DFT results

| compound | case | method | remark | result |
|---|---|---|---|---|
| amorphous In-Ga-Zn-O (In:Ga:Zn = 2:1:2) | In atom (neighbours O at 2.09, 2.14, 2.17, 2.18, 2.29 and 2.29 Å; nearest metal Ga at 3.10 Å; 4.94 Å from the defect) at an O vacancy (charge +1; the missing O was bonded to 1 In, 1 Ga and 1 Zn; nearest metals Ga at 1.9 Å, Zn at 2.1 Å, Zn at 2.6 Å, In at 3.0 Å and Ga at 3.7 Å) | LAK on r²SCAN geometries | a learned potential made the glass; this form is never the stable one in HSE06 | s-orbital spin population in the atom's PAW sphere 0.003 electrons; p-electron spin moment of the atom within its PAW sphere 0.003 electrons; l = 2 spin population in the atom's PAW augmentation sphere 0.001 electrons |
| amorphous In-Ga-Zn-O (In:Ga:Zn = 1:3:2) | H atom (neighbours Zn at 1.60 Å (which has 4 O); nearest O at 2.52 and 2.56 Å) with the most spin in its sphere at interstitial H (charge 0; as H on metal; nearest metals Zn at 1.6 Å, Ga at 2.5 Å, Zn at 2.8 Å, Ga at 3.0 Å and In at 3.2 Å) | LAK on r²SCAN geometries | a learned potential made the glass; the structure isn't a minimum in HSE06; this form is never the stable one in HSE06 | s-orbital spin population in the atom's PAW sphere 0.206 electrons |
| amorphous In-Ga-Zn-O (In:Ga:Zn = 2:1:1) | Ga atom (neighbours O at 1.86 and 1.88 Å; H at 1.78 Å; nearest metal Zn at 2.97 Å; 1.78 Å from the defect) with the most spin in its sphere at an O vacancy holding one H (charge 0; as H on metal; the missing O was bonded to 1 In, 1 Ga and 1 Zn; nearest metals Zn at 2.0 Å, Ga at 2.2 Å, In at 2.2 Å, Ga at 3.0 Å and Zn at 3.5 Å) | DFT (r2SCAN) | a learned potential made the glass; the structure isn't a minimum in HSE06; it may ionize in a larger cell; this form is never the stable one in HSE06 | s-orbital spin population in the atom's PAW sphere 0.141 electrons; p-electron spin moment of the atom within its PAW sphere 0.109 electrons; l = 2 spin population in the atom's PAW augmentation sphere 0.004 electrons |
| amorphous In-Ga-Zn-O (In:Ga:Zn = 1:1:2) | O atom (neighbours Ga at 1.87 Å (which has 4 O), Zn at 1.91 Å (4 O), Ga at 2.01 Å (5 O); 3.15 Å from the defect) at an O vacancy (charge +1; the missing O was bonded to 1 In and 2 Zn; nearest metals Zn at 1.7 Å, Zn at 2.2 Å, In at 2.2 Å, Zn at 2.8 Å and In at 3.2 Å) | HSE06 on r²SCAN geometries | a learned potential made the glass; it may ionize in a larger cell; this form is never the stable one in HSE06 | s-orbital spin population in the atom's PAW sphere 0.004 electrons; p-electron spin moment of the atom within its PAW sphere 0.020 electrons |
| low-density a-InGaZnO₄ model with ρ = 4.75 g·cm⁻³ | In atom (neighbours O at 2.03, 2.10, 2.11 and 2.17 Å; nearest metal Zn at 2.95 Å; 2.18 Å from the defect) at an O vacancy (charge +1; the missing O was bonded to 3 In; nearest metals In at 2.2 Å, In at 2.3 Å, In at 3.0 Å, Zn at 3.2 Å and In at 3.7 Å) | DFT (r2SCAN) | a learned potential made the glass; this form is never the stable one in HSE06 | s-orbital spin population in the atom's PAW sphere 0.050 electrons; p-electron spin moment of the atom within its PAW sphere 0.029 electrons; l = 2 spin population in the atom's PAW augmentation sphere 0.006 electrons |
| amorphous In-Ga-Zn-O (In:Ga:Zn = 1:3:6) | Ga atom (neighbours O at 1.82, 1.83, 1.87 and 1.87 Å; nearest metal Ga at 2.95 Å; 2.91 Å from the defect) at interstitial H (charge 0; as H on metal; nearest metals Zn at 1.8 Å, Zn at 1.8 Å, Ga at 2.9 Å, Ga at 2.9 Å and Zn at 3.2 Å) | LAK on r²SCAN geometries | a learned potential made the glass; the structure isn't a minimum in HSE06; this form is never the stable one in HSE06 | s-orbital spin population in the atom's PAW sphere -0.001 electrons; p-electron spin moment of the atom within its PAW sphere -0.002 electrons; l = 2 spin population in the atom's PAW augmentation sphere 0.000 electrons |
| amorphous Ga-Zn oxide (Ga:Zn = 5:1) | Zn atom (neighbours O at 1.92, 1.94 and 1.97 Å; nearest metal Ga at 3.10 Å; 4.38 Å from the defect) at an O vacancy (charge +1; the missing O was bonded to 3 Ga and 1 Zn; nearest metals Ga at 1.6 Å, Zn at 2.2 Å, Ga at 2.5 Å, Ga at 2.5 Å and Ga at 3.2 Å) | DFT (r2SCAN) | a learned potential made the glass; this form is never the stable one in HSE06 | s-orbital spin population in the atom's PAW sphere 0.008 electrons; p-electron spin moment of the atom within its PAW sphere 0.005 electrons; l = 2 spin population in the atom's PAW augmentation sphere 0.001 electrons |
| amorphous In-Zn-O with In:Zn = 1:2 | O atom (neighbours Zn at 1.93 Å (which has 4 O), Zn at 1.93 Å (3 O), Zn at 1.95 Å (4 O), Zn at 2.06 Å (4 O); 3.12 Å from the defect) at an O vacancy (charge +1; the missing O was bonded to 1 In and 2 Zn; nearest metals Zn at 1.9 Å, Zn at 1.9 Å, In at 2.1 Å, Zn at 3.3 Å and Zn at 3.4 Å) | LAK on r²SCAN geometries | a learned potential made the glass; this form is never the stable one in HSE06 | s-orbital spin population in the atom's PAW sphere 0.004 electrons; p-electron spin moment of the atom within its PAW sphere 0.051 electrons |
| amorphous Ga-Zn-O with Ga:Zn = 1:1 | O atom (neighbours Ga at 1.82 Å (which has 3 O), Zn at 1.98 Å (4 O), Zn at 2.02 Å (5 O), Zn at 2.34 Å (5 O); 3.15 Å from the defect) at an O vacancy (charge +1; the missing O was bonded to 2 Ga and 1 Zn; nearest metals Ga at 1.8 Å, Zn at 2.2 Å, Ga at 2.9 Å, Zn at 2.9 Å and Ga at 3.2 Å) | LAK on r²SCAN geometries | a learned potential made the glass; this form is never the stable one in HSE06 | s-orbital spin population in the atom's PAW sphere 0.005 electrons; p-electron spin moment of the atom within its PAW sphere 0.065 electrons |
| amorphous In-Ga-Zn-O (In:Ga:Zn = 1:4:1) | Ga atom (neighbours O at 1.81, 1.85, 1.87 and 1.90 Å; nearest metal Ga at 3.19 Å; 6.79 Å from the defect) at an O vacancy holding one H (charge 0; as H on metal; the missing O was bonded to 1 In, 2 Ga and 1 Zn; nearest metals Ga at 1.8 Å, Zn at 2.1 Å, In at 2.3 Å, Ga at 2.5 Å and Ga at 3.5 Å) | DFT (r2SCAN) | a learned potential made the glass; it may ionize in a larger cell; this form is never the stable one in HSE06 | s-orbital spin population in the atom's PAW sphere 0.010 electrons; p-electron spin moment of the atom within its PAW sphere 0.006 electrons; l = 2 spin population in the atom's PAW augmentation sphere 0.001 electrons |
| amorphous In-Ga-O with In:Ga = 1:1 | In atom (neighbours O at 2.02, 2.07 and 2.16 Å; nearest metal In at 3.12 Å; 2.83 Å from the defect) with the most spin in its sphere at interstitial H (charge 0; as a hydroxyl; nearest metals Ga at 2.4 Å, Ga at 2.6 Å, In at 2.7 Å, In at 2.8 Å and Ga at 2.8 Å) | HSE06 on r²SCAN geometries | a learned potential made the glass; this form is never the stable one in HSE06 | s-orbital spin population in the atom's PAW sphere 0.172 electrons; p-electron spin moment of the atom within its PAW sphere 0.113 electrons; l = 2 spin population in the atom's PAW augmentation sphere 0.004 electrons |
| amorphous In-Ga-Zn-O (In:Ga:Zn = 1:2:1) | In atom (neighbours O at 2.08, 2.15, 2.19, 2.23, 2.30 and 2.32 Å; nearest metal Ga at 3.17 Å; 4.19 Å from the defect) at an O vacancy (charge +1; the missing O was bonded to 1 In and 2 Zn; nearest metals Zn at 1.8 Å, In at 1.8 Å, Zn at 1.9 Å, Ga at 3.5 Å and Ga at 3.7 Å) | DFT (r2SCAN) | a learned potential made the glass; this form is never the stable one in HSE06 | s-orbital spin population in the atom's PAW sphere 0.005 electrons; p-electron spin moment of the atom within its PAW sphere 0.002 electrons; l = 2 spin population in the atom's PAW augmentation sphere 0.001 electrons |
| amorphous In-Ga-Zn-O (In:Ga:Zn = 2:3:1) | In atom (neighbours O at 2.05, 2.09, 2.17, 2.22 and 2.23 Å; nearest metal Ga at 3.08 Å; 4.29 Å from the defect) at an O vacancy (charge +1; the missing O was bonded to 2 Ga and 1 Zn; nearest metals Ga at 1.8 Å, Ga at 1.8 Å, Zn at 2.7 Å, Ga at 3.5 Å and Zn at 3.5 Å) | HSE06 on r²SCAN geometries | a learned potential made the glass; this form is never the stable one in HSE06 | s-orbital spin population in the atom's PAW sphere -0.001 electrons; p-electron spin moment of the atom within its PAW sphere -0.001 electrons; l = 2 spin population in the atom's PAW augmentation sphere 0.000 electrons |
| amorphous In-Ga-O with In:Ga = 2:1 | O atom (neighbours In at 2.11 Å (which has 5 O), In at 2.17 Å (4 O), In at 2.18 Å (6 O), In at 2.29 Å (6 O); 3.33 Å from the defect) at an O vacancy (charge +1; the missing O was bonded to 2 In and 1 Ga; nearest metals In at 1.8 Å, In at 2.1 Å, Ga at 2.6 Å, Ga at 3.2 Å and Ga at 3.4 Å) | DFT (r2SCAN) | a learned potential made the glass; this form is never the stable one in HSE06 | s-orbital spin population in the atom's PAW sphere 0.004 electrons; p-electron spin moment of the atom within its PAW sphere 0.040 electrons |
| amorphous In-Ga-Zn-O (In:Ga:Zn = 4:1:1) | Ga atom (neighbours O at 1.89, 1.91, 1.93 and 2.05 Å; nearest metal Ga at 2.86 Å; 1.9 Å from the defect) with the most spin in its sphere at an O vacancy holding one H (charge 0; as H on metal; the missing O was bonded to 3 In and 1 Zn; nearest metals In at 1.9 Å, Ga at 1.9 Å, In at 2.5 Å, In at 3.0 Å and Zn at 3.0 Å) | DFT (r2SCAN) | a learned potential made the glass; the structure isn't a minimum in HSE06; it may ionize in a larger cell; this form is never the stable one in HSE06 | s-orbital spin population in the atom's PAW sphere 0.060 electrons; p-electron spin moment of the atom within its PAW sphere 0.079 electrons; l = 2 spin population in the atom's PAW augmentation sphere 0.010 electrons |
| amorphous In-Ga-Zn-O (In:Ga:Zn = 5:1:3) | In atom (neighbours O at 2.06, 2.11, 2.13, 2.14 and 2.33 Å; nearest metal In at 3.16 Å; 5.13 Å from the defect) at an O vacancy (charge +1; the missing O was bonded to 1 Ga and 2 Zn; nearest metals Ga at 1.8 Å, Zn at 2.0 Å, Zn at 2.2 Å, In at 2.9 Å and Ga at 3.4 Å) | DFT (r2SCAN) | a learned potential made the glass; this form is never the stable one in HSE06 | s-orbital spin population in the atom's PAW sphere 0.002 electrons; p-electron spin moment of the atom within its PAW sphere 0.001 electrons; l = 2 spin population in the atom's PAW augmentation sphere 0.001 electrons |
| amorphous In-Zn-O with In:Zn = 1:5 | In atom (neighbours O at 2.06, 2.19, 2.21 and 2.28 Å; nearest metal Zn at 2.79 Å; 1.96 Å from the defect) with the most spin in its sphere at an O vacancy (charge +1; the missing O was bonded to 2 In and 2 Zn; nearest metals In at 2.0 Å, Zn at 2.1 Å, In at 2.5 Å, Zn at 2.6 Å and Zn at 3.4 Å) | HSE06 on r²SCAN geometries | a learned potential made the glass; it may ionize in a larger cell; this form is never the stable one in HSE06 | s-orbital spin population in the atom's PAW sphere 0.146 electrons; p-electron spin moment of the atom within its PAW sphere 0.071 electrons; l = 2 spin population in the atom's PAW augmentation sphere 0.005 electrons |
| amorphous In-Zn-O with In:Zn = 1:1 | In atom (neighbours O at 2.09, 2.14, 2.14, 2.14 and 2.25 Å; nearest metal In at 2.92 Å; 4.5 Å from the defect) at an O vacancy (charge +1; the missing O was bonded to 3 In; nearest metals In at 1.9 Å, In at 2.1 Å, In at 2.7 Å, Zn at 3.0 Å and Zn at 3.3 Å) | DFT (r2SCAN) | a learned potential made the glass; this form is never the stable one in HSE06 | s-orbital spin population in the atom's PAW sphere -0.001 electrons; p-electron spin moment of the atom within its PAW sphere 0.000 electrons; l = 2 spin population in the atom's PAW augmentation sphere 0.000 electrons |
| amorphous In-Ga-Zn oxide (In:Ga:Zn = 3:1:2) | O atom (neighbours Ga at 1.86 Å (which has 4 O), Zn at 2.00 Å (4 O), In at 2.23 Å (5 O); H at 2.20 Å; 2.2 Å from the defect) at interstitial H (charge 0; as H on metal; nearest metals Zn at 1.7 Å, Zn at 1.9 Å, In at 2.7 Å, Ga at 3.1 Å and In at 3.3 Å) | HSE06 on r²SCAN geometries | a learned potential made the glass; the structure isn't a minimum in HSE06; this form is never the stable one in HSE06 | s-orbital spin population in the atom's PAW sphere 0.010 electrons; p-electron spin moment of the atom within its PAW sphere 0.176 electrons |
| amorphous In-Ga-Zn-O (In:Ga:Zn = 5:1:6) | In atom (neighbours O at 2.06, 2.09, 2.22, 2.23 and 2.35 Å; nearest metal Zn at 3.26 Å; 2.27 Å from the defect) at an O vacancy (charge +1; the missing O was bonded to 4 In; nearest metals In at 1.7 Å, In at 2.2 Å, In at 2.3 Å, In at 2.4 Å and Zn at 3.7 Å) | HSE06 on r²SCAN geometries | a learned potential made the glass; it may ionize in a larger cell; this form is never the stable one in HSE06 | s-orbital spin population in the atom's PAW sphere 0.009 electrons; p-electron spin moment of the atom within its PAW sphere -0.001 electrons; l = 2 spin population in the atom's PAW augmentation sphere 0.000 electrons |
| amorphous In-Zn-O with In:Zn = 5:1 | O atom (neighbours In at 2.10 Å (which has 5 O), In at 2.12 Å (5 O), In at 2.15 Å (6 O); 2.96 Å from the defect) at an O vacancy (charge +1; the missing O was bonded to 3 In; nearest metals In at 1.9 Å, In at 2.0 Å, In at 2.1 Å, In at 3.5 Å and In at 3.8 Å) | HSE06 on r²SCAN geometries | a learned potential made the glass; it may ionize in a larger cell; this form is never the stable one in HSE06 | s-orbital spin population in the atom's PAW sphere 0.005 electrons; p-electron spin moment of the atom within its PAW sphere 0.041 electrons |
| amorphous In-Ga-Zn-O (In:Ga:Zn = 1:1:4) | H atom (neighbours Zn at 1.76 Å (which has 4 O), Zn at 1.88 Å (5 O); nearest O at 2.26 and 2.57 Å) at interstitial H (charge 0; as H on metal; nearest metals Zn at 1.8 Å, Zn at 1.9 Å, Zn at 2.9 Å, Zn at 2.9 Å and Ga at 3.2 Å) | HSE06 on r²SCAN geometries | a learned potential made the glass; this form is never the stable one in HSE06 | s-orbital spin population in the atom's PAW sphere 0.230 electrons |
| amorphous In-Ga-Zn oxide (In:Ga:Zn = 2:2:1) | Zn atom (neighbours O at 1.94, 1.97, 1.98 and 2.00 Å; nearest metal Zn at 2.94 Å; 2.9 Å from the defect) at interstitial H (charge 0; as H on metal; nearest metals Zn at 2.0 Å, Zn at 2.1 Å, Ga at 2.8 Å, Zn at 2.9 Å and Ga at 3.0 Å) | LAK on r²SCAN geometries | a learned potential made the glass; this form is never the stable one in HSE06 | s-orbital spin population in the atom's PAW sphere -0.001 electrons; p-electron spin moment of the atom within its PAW sphere -0.001 electrons; l = 2 spin population in the atom's PAW augmentation sphere 0.000 electrons |
| amorphous Ga-Zn oxide (Ga:Zn = 1:2) | O atom (neighbours Zn at 1.92 Å (which has 4 O), Zn at 1.96 Å (5 O), Zn at 1.97 Å (4 O), Ga at 2.21 Å (4 O); 2.95 Å from the defect) at an O vacancy (charge +1; the missing O was bonded to 1 Ga and 2 Zn; nearest metals Ga at 1.7 Å, Zn at 1.9 Å, Zn at 2.3 Å, Ga at 3.0 Å and Ga at 3.5 Å) | DFT (r2SCAN) | a learned potential made the glass; this form is never the stable one in HSE06 | s-orbital spin population in the atom's PAW sphere 0.006 electrons; p-electron spin moment of the atom within its PAW sphere 0.055 electrons |
| amorphous In-Ga-O with In:Ga = 1:5 | In atom (neighbours O at 2.00, 2.08, 2.08, 2.09 and 2.64 Å; nearest metal Ga at 3.10 Å; 6.16 Å from the defect) at an O vacancy (charge +1; the missing O was bonded to 3 Ga; nearest metals Ga at 1.7 Å, Ga at 2.7 Å, Ga at 2.7 Å, Ga at 3.2 Å and Ga at 3.3 Å) | HSE06 on r²SCAN geometries | a learned potential made the glass; this form is never the stable one in HSE06 | s-orbital spin population in the atom's PAW sphere 0.001 electrons; p-electron spin moment of the atom within its PAW sphere 0.000 electrons; l = 2 spin population in the atom's PAW augmentation sphere 0.000 electrons |
| amorphous In-Ga-O with In:Ga = 3:1 | O atom (neighbours In at 2.03 Å (which has 4 O), In at 2.07 Å (5 O), In at 2.20 Å (6 O); 2.48 Å from the defect) at an O vacancy (charge +1; the missing O was bonded to 2 In and 1 Ga; nearest metals Ga at 1.8 Å, In at 2.1 Å, In at 2.7 Å, In at 2.9 Å and In at 3.7 Å) | LAK on r²SCAN geometries | a learned potential made the glass; this form is never the stable one in HSE06 | s-orbital spin population in the atom's PAW sphere 0.003 electrons; p-electron spin moment of the atom within its PAW sphere 0.049 electrons |
| amorphous Ga-Zn-O with Ga:Zn = 1:5 | Zn atom (neighbours O at 1.91, 1.92 and 1.97 Å; nearest metal Ga at 2.76 Å; 1.77 Å from the defect) at an O vacancy (charge +1; the missing O was bonded to 2 Ga and 1 Zn; nearest metals Ga at 1.6 Å, Zn at 1.8 Å, Ga at 2.1 Å, Zn at 3.4 Å and Zn at 3.4 Å) | LAK on r²SCAN geometries | a learned potential made the glass; this form is never the stable one in HSE06 | s-orbital spin population in the atom's PAW sphere 0.011 electrons; p-electron spin moment of the atom within its PAW sphere 0.039 electrons; l = 2 spin population in the atom's PAW augmentation sphere 0.028 electrons |
| amorphous Ga₂O₃ | Ga atom (neighbours O at 1.87, 1.87, 1.89 and 2.02 Å; nearest metal Ga at 2.77 Å; 1.95 Å from the defect) at an O vacancy holding one H (charge 0; as H on metal; the missing O was bonded to 4 Ga; nearest metals Ga at 1.6 Å, Ga at 2.0 Å, Ga at 2.2 Å, Ga at 2.2 Å and Ga at 3.3 Å) | DFT (r2SCAN) | a learned potential made the glass; it may ionize in a larger cell; this form is never the stable one in HSE06 | s-orbital spin population in the atom's PAW sphere 0.045 electrons; p-electron spin moment of the atom within its PAW sphere 0.044 electrons; l = 2 spin population in the atom's PAW augmentation sphere 0.014 electrons |
| amorphous Ga-Zn-O with Ga:Zn = 2:1 | Ga atom (neighbours O at 1.83, 1.88, 2.03 and 2.03 Å; H at 1.72 Å; nearest metal Ga at 2.84 Å; 1.72 Å from the defect) at an O vacancy holding one H (charge 0; as H on metal; the missing O was bonded to 3 Ga; nearest metals Ga at 1.7 Å, Ga at 1.9 Å, Ga at 2.2 Å, Zn at 3.1 Å and Ga at 3.1 Å) | LAK on r²SCAN geometries | a learned potential made the glass; this form is never the stable one in HSE06 | s-orbital spin population in the atom's PAW sphere 0.023 electrons; p-electron spin moment of the atom within its PAW sphere 0.037 electrons; l = 2 spin population in the atom's PAW augmentation sphere 0.008 electrons |
| amorphous In-Ga-Zn-O (In:Ga:Zn = 3:2:1) | Ga atom (neighbours O at 1.85, 1.86 and 1.90 Å; nearest metal Ga at 3.03 Å; 2.02 Å from the defect) with the most spin in its sphere at an O vacancy holding two H (charge +1; as H2; the missing O was bonded to 2 In, 1 Ga and 1 Zn; nearest metals Ga at 2.0 Å, Zn at 2.6 Å, In at 2.8 Å, In at 3.1 Å and In at 3.6 Å) | LAK on r²SCAN geometries | a learned potential made the glass; it may ionize in a larger cell; this form is never the stable one in HSE06 | s-orbital spin population in the atom's PAW sphere 0.142 electrons; p-electron spin moment of the atom within its PAW sphere 0.116 electrons; l = 2 spin population in the atom's PAW augmentation sphere 0.005 electrons |